Calculated properties

[DD-RSH-CAM] beta-silicon nitride, Li dopant on a Si site (Li_Si): Li–N nearest-neighbour bond length for charge +1 = 1.88 Å, distance of the Li atom from the lattice site, charge +1 = 0.02 Å